Simulation summary

Q: What does HSE06 on r²SCAN geometries give for an In atom (bonded to 5 O; 3.98 Å from the defect) at an O vacancy (charge 0; the missing O was bonded to 1 In, 1 Ga and 1 Zn; nearest metals Zn at 1.4 Å, Ga at 1.7 Å, In at 1.9 Å, Zn at 2.8 Å and Zn at 3.4 Å) in reduced-density amorphous InGaZnO4 (ρ = 5.53 g cm⁻³) (remark: such values missed their lab check, which had only other elements; a learned potential made the glass)?
A: The quadrupole coupling C_Q of ¹¹⁵In is -271 MHz.